Computed values

crystal & system & method & remark & E_seg relative to a substitutional site in bulk Ru (negative if bound) [eV] \\
\hline
Ge in hcp Ru at the symmetric tilt grain boundary with boundary plane (202̄1) and rotation axis [12̄10] & Ru substitutional site, 1.2 Å off the boundary plane, 1 solute/0.72 nm² & r2SCAN & this method missed its lab check & -0.63 \\